Q: What does PBE0-D3(BJ)/SMD//B3LYP-D4 give for the aqueous cleavage of the Si-Si bond of Si(OH)3-SiH2CH3 (a cluster model of carbon-doped silicon) by HF (extra explicit waters: 3, etchant: 1 M, mechanism: associative, path: alternative to the lowest found) (remark: this method missed its lab check)?
A: The largest free energy barrier at 25 °C measured from the reactants or any preceding minimum is 117.5 kJ mol⁻¹.

Task: estimate the detailed balance with unit sticking on r²SCAN+rVV10//rev-vdW-DF2 result for Pt(CH3)2(CO)2 adsorbed on Pt(111) (remark: the same calculation in rev-vdW-DF2 missed its lab check on binding energies).
Answer: log10 k$_{des}$ (s⁻¹) at 200 °C -15.4, log10 k$_{des}$ (s⁻¹) at 300 °C -9.6 and log10 k$_{des}$ (s⁻¹) at 400 °C -5.5

Task: estimate the RPBE result for Al at the Ru(0001)/TiN(001) coincidence interface (areal solute density 1/1.01 nm⁻², commensurate 16:11 surface cells, θ = 4.3°, ε(TiN) = 3.1%, -0.2%) (remark: the same calculation in r2SCAN missed its lab check; an idealized interface, with no sites tried inside the TiN).
Answer: Rice-Wang change in work of separation per solute atom, solute on the TiN fracture surface (negative if embrittling) 2.24 eV

Q: What does RPBE on r²SCAN+rVV10 geometries give for a shorted capacitor of polar (Pca21) HfO2 (111) between Ru(0001) electrodes (6 cation planes thick, hcp Ru strained to fit the film, abrupt single-domain model, polarization counted from cubic fluorite, polarized from bottom to top, with one O vacancy just under cation plane 2 from the bottom (by its place in the cubic fluorite), on a site that is threefold in the bulk, one per 45 Å², neutral cell) (remark: not checked against measurements; includes a local reversal of the film's polarization; the defect may be spread over several sites; includes a slide or shear of the stack)?
A: The ΔE$_{vac}$ (ref. O$_{2}$, 0 K, uncorrected) is 4.44 eV.

Task: estimate the HSE06 hybrid DFT result for Zn on Ti's site in rutile TiO2 (P42/mnm) (net spin 1 μB at charge -1 and 0 μB at charge -2) (remark: one charge is never the lowest (negative U); depends on the cell's size; such values missed their lab check).
Answer: effective phonon energy at charge -1, -1/-2 configuration coordinate 29 meV, relaxation energy in charge state -2, from the equilibrium geometry of charge state -1 1.49 eV, Huang–Rhys factor for lattice relaxation after the charge-state change -1 → -2, evaluated in charge state -2 40, effective phonon energy at charge -2, -1/-2 configuration coordinate 33 meV and free-to-bound emission linewidth at 0 K (electron capture in charge state -1) 0.55 eV

Q: What does PBE0-D3(BJ)//ωB97X-D3(BJ) give for the gas-phase dissociative electron attachment e⁻ + TeH(NiPr2) → TeH⁻ + NiPr2 (remark: not checked against measurements)?
A: The thermochemical threshold E$_{th}$(0 K) is -0.42 eV.

Q: What does rev-vdW-DF2 give for the reaction Ni(CH2CHCH)* → Ni* + CH2CHCH* on Ni-terminated δ-Ni2Si(100) (axes b < a < c) precovered with 8.6 SiCl per nm² (1.05 nm² cell) (remark: this method missed its lab check on clean surfaces' barriers; the layer rearranges into a higher form than its reference, and a lower one may exist; the layer has a lower arrangement that the search missed; the barrier may be far too high, as the path may not begin at the reactant's lowest pose; the saddle has no imaginary mode on a rigid slab)?
A: The activation barrier relative to the adsorbed reactant is 2.28 eV.

Task: estimate the r²SCAN ΔSCF on r²SCAN+rVV10 geometries result for a surface N atom (bonded to H and 3 Ti, and to Al of the adsorbate; donating an H bond to N; 0.2 Å above the adsorbate-free surface's top heavy atom) beside intact adsorbed AlEt3 on TiN(111) with a full NH adlayer extending the nitrogen sublattice (θ = 1.08 nm⁻²) (remark: its lab check passed, but had no case like this; an idealized termination).
Answer: N 1s binding energy (referenced to the Fermi level, calibrated to one measured line) 396.95 eV, N 1s binding energy shift relative to the substrate peak -0.27 eV, initial-state term of ΔE$_{B}$(N 1s) relative to the substrate line -0.82 eV and final-state component of the N 1s CLS (referenced to the substrate line) 0.55 eV

Q: What does optB86b-vdW on r²SCAN geometries give for Bi at the Sc position in scandium trialuminide (Pm$\bar{3}$m, #221) (Δμ$_{i}$ ≤ 0 and vacancy E$_{f}$ ≥ 0 as the only bounds on the rich limits, no limits from other compounds) (remark: not checked against measurements)?
A: The Bi impurity formation energy in the Al-rich limit, referenced to bulk Bi is 2.76 eV and the Bi impurity formation energy in the Sc-rich limit, referenced to bulk Bi is 4.68 eV.

Q: What does r²SCAN+rVV10 give for a loss peak (mostly the S-H stretch of hydrogen-bonded SH2 bonded to Zn; the lower in wavenumber of 2 such) in the infrared difference spectrum (after less before, reacting groups only, field normal to the surface, 20 cm-1 line width) of the step S-H* + MoO2Cl2 → S-MoO2Cl* + HCl on zinc-blende ZnS(110), with one H2S for each top Zn, a third of them split into SH and H (1.2 nm² cell) (remark: not checked against measurements; the product may have lower forms)?
A: The lost infrared intensity, normalised to one cell and quoted for a single line of matching height is 48 km/mol.

Task: estimate the HSE06-D3(BJ)//r²SCAN+rVV10 result for the ligand transfer O* + MoF6 → O-MoF5* + F*, which hands F to a top Al atom (originally bonded to 3 O) on bare amorphous Al2O3 (1.11 nm² cell) (remark: not checked against measurements; a higher saddle may lie on the way; one patch of a glass that a learned potential made).
Answer: energy of the TS referenced to the separated reactants -2.39 eV and reverse activation energy 0.19 eV

Task: estimate the LAK on r²SCAN geometries result for an O atom (bonded to 2 Ga and 1 Zn; 2.51 Å from the defect) at an O vacancy (charge +2; the missing O was bonded to 3 Ga; nearest metals Ga at 2.2 Å, Ga at 2.5 Å, Ga at 2.6 Å, Ga at 3.1 Å and Zn at 3.1 Å) in amorphous gallium-zinc oxide (5:1 Ga:Zn) (remark: such values missed their lab check; a learned potential made the glass).
Answer: electric quadrupole coupling constant C_Q of the O-17 nucleus 6.31 MHz